Calculated properties

B2 RhSc [Pm3̄m] | DFT-PBE | theoretical density 7.29 g cm⁻³ | E_compound − E_competing phases -285 meV per atom | E_coh per atom 5.93 eV/atom | density of states at the Fermi energy 0.31 per eV per atom
Au₄YCs [P6/mmm] | DFT-r2SCAN | theoretical density 9.91 g cm⁻³ | E_coh per atom 3.68 eV/atom | density of states at the Fermi energy 0.26 per eV per atom
Rb2SnCl4 [Fmm2] | r²SCAN+rVV10 | theoretical density 2.92 g cm⁻³ | E_coh per atom 3.28 eV/atom
Al₉Sr₅ [R3̄m] | DFT-PBE | theoretical density 3.19 g cm⁻³ | E_compound − E_competing phases -1 meV per atom | E_coh per atom 3.04 eV/atom | density of states at the Fermi energy 0.48 per eV per atom
Lu₂Te₃ [R3̄] | DFT-r2SCAN | theoretical density 7.17 g cm⁻³ | E_compound − E_competing phases 8 meV per atom | E_coh per atom 4.64 eV/atom; vs lab value: Lu2Te3 (orthorhombic, Fddd): density 7.8 g/cm³ (298 K)
Nb₃BrCl₆ [I4/mmm] | r²SCAN+rVV10 | theoretical density 3.81 g cm⁻³ | E_compound − E_competing phases 38 meV per atom | E_coh per atom 4.46 eV/atom
PbCuSc [P6₃mc] | DFT-r2SCAN | theoretical density 8.73 g cm⁻³ | E_compound − E_competing phases 30 meV per atom | E_coh per atom 3.97 eV/atom | density of states at the Fermi energy 0.16 per eV per atom
AcSBr [Pbca] | r²SCAN+rVV10 | theoretical density 5.84 g cm⁻³ | E_compound − E_competing phases 2 meV per atom | E_coh per atom 5.29 eV/atom
Be₃SrO₄ [P6̄2c] | DFT-r2SCAN | theoretical density 3.65 g cm⁻³ | E_compound − E_competing phases -10 meV per atom | E_coh per atom 6.06 eV/atom
PtLi₂ [P6/mmm] | DFT-r2SCAN | theoretical density 8.68 g cm⁻³ | E_compound − E_competing phases -53 meV per atom | E_coh per atom 3.50 eV/atom | density of states at the Fermi energy 0.22 per eV per atom
ZrIrSb [F-43m] | r²SCAN+D4 | theoretical density 10.69 g cm⁻³ | E_compound − E_competing phases -343 meV per atom
Ga₅Pt₃Si [P3m1] | DFT-r2SCAN | theoretical density 10.37 g cm⁻³ | E_compound − E_competing phases 7 meV per atom | E_coh per atom 4.59 eV/atom | density of states at the Fermi energy 0.34 per eV per atom
Be3As2O6 [I-43m] | DFT-r2SCAN | theoretical density 3.78 g cm⁻³ | E_compound − E_competing phases 86 meV per atom | E_coh per atom 5.22 eV/atom
ZrSiTe [I4/mmm] | r²SCAN+rVV10 | theoretical density 5.96 g cm⁻³ | E_compound − E_competing phases 67 meV per atom | E_coh per atom 5.28 eV/atom | density of states at the Fermi energy 0.11 per eV per atom; vs lab value: ZrSiTe (tetragonal, P4/nmm): density 6.309 g/cm³ (X-ray density from lattice parameters)
BeCs₂SiO₄ [F4̄3m] | DFT-r2SCAN | theoretical density 5.26 g cm⁻³ | E_compound − E_competing phases 54 meV per atom | E_coh per atom 5.19 eV/atom
IrRhV₂ [Amm2] | DFT-r2SCAN | theoretical density 12.20 g cm⁻³ | E_compound − E_competing phases -2 meV per atom | E_coh per atom 6.01 eV/atom | density of states at the Fermi energy 0.39 per eV per atom
W₂HfO₈ [P3̄m1] | rev-vdW-DF2 | theoretical density 6.19 g cm⁻³ | E_compound − E_competing phases 60 meV per atom
Ba3NiPd [R3m] | r²SCAN+rVV10 | theoretical density 4.80 g cm⁻³ | E_coh per atom 3.37 eV/atom | density of states at the Fermi energy 1.007 per eV per atom
MgLaGeSb [P4/nmm] | r²SCAN+rVV10 | theoretical density 5.81 g cm⁻³ | E_coh per atom 4.01 eV/atom | density of states at the Fermi energy 0.292 per eV per atom
CoS2 [Pnnm] | DFT-r2SCAN | theoretical density 4.73 g cm⁻³ | E_compound − E_competing phases -25 meV per atom | E_coh per atom 4.00 eV/atom | density of states at the Fermi energy 0.33 per eV per atom; vs lab value: CoS2 (cattierite, Pa-3): density 4.8 g/cm³ (calculated from X-ray cell)
Mg3Ir8Tl4Sn3 [P4/mmm] | DFT-r2SCAN | theoretical density 14.51 g cm⁻³ | E_compound − E_competing phases 123 meV per atom | E_coh per atom 4.60 eV/atom | density of states at the Fermi energy 0.16 per eV per atom
CaYPd6 [P4/mmm] | DFT-r2SCAN | theoretical density 9.28 g cm⁻³ | E_compound − E_competing phases 27 meV per atom | E_coh per atom 4.55 eV/atom | density of states at the Fermi energy 0.65 per eV per atom
AlCoCaO₄ [P2₁/m] | DFT-r2SCAN | theoretical density 4.22 g cm⁻³ | E_compound − E_competing phases 4 meV per atom | E_coh per atom 5.74 eV/atom
Cu₅Pd [P6̄m2] | DFT-PBE | theoretical density 9.27 g cm⁻³ | E_compound − E_competing phases 58 meV per atom | E_coh per atom 3.56 eV/atom | density of states at the Fermi energy 0.38 per eV per atom
Al₄PtCaSi₂ [R3̄m] | DFT-r2SCAN | theoretical density 4.24 g cm⁻³ | E_compound − E_competing phases -6 meV per atom | E_coh per atom 4.53 eV/atom | density of states at the Fermi energy 0.25 per eV per atom
ZrBiF₇ [P2₁] | DFT-r2SCAN | theoretical density 4.86 g cm⁻³ | E_compound − E_competing phases 26 meV per atom | E_coh per atom 4.95 eV/atom
SrAgBi [P63/mmc] | DFT-PBEsol | theoretical density 7.71 g cm⁻³ | density of states at the Fermi energy 0.04 per eV per atom
Li2SO4 [I-42d] | DFT (LDA) | theoretical density 2.61 g cm⁻³; vs lab value: Li2SO4 (α, monoclinic, P21/c): density 2.221 g/cm³ (293 K)
Cu₂ErGe₂ [I4/mmm] | DFT-r2SCAN | theoretical density 8.91 g cm⁻³ | E_compound − E_competing phases -23 meV per atom | density of states at the Fermi energy 0.20 per eV per atom
Mg3Co2O6 [C2/m] | DFT-r2SCAN | theoretical density 4.74 g cm⁻³ | E_compound − E_competing phases 138 meV per atom | E_coh per atom 4.99 eV/atom
InAuPt₄P [P4/mmm] | DFT-r2SCAN | theoretical density 16.50 g cm⁻³ | E_compound − E_competing phases 59 meV per atom | E_coh per atom 4.97 eV/atom | density of states at the Fermi energy 0.24 per eV per atom
LiPO₃ [R3c] | DFT-r2SCAN | theoretical density 3.98 g cm⁻³ | E_compound − E_competing phases 471 meV per atom | E_coh per atom 4.68 eV/atom; vs lab value: LiPO3 (phase not stated): density 2.461 g/cm³